HSE06 predicts that an Al vacancy near the SiO2/Al0.25Ga0.75N interface, polar faces of Al0.25Ga0.75N (d = 5.9 Å from interface 1 on the Al0.25Ga0.75N side, metal-polar Al0.25Ga0.75N (0001) contacting SiO2, 4×N coordination) (remark: one site in one model; a broken-symmetry spin state; this method missed its lab check) has a transition level above valence band of Al0.25Ga0.75N (0/-1) of 1.09 eV, a transition level below conduction band of Al0.25Ga0.75N (0/-1) of 2.63 eV, a transition level above valence band of amorphous SiO2 (0/-1) of 1.99 eV and a transition level below conduction band of amorphous SiO2 (0/-1) of 5.49 eV.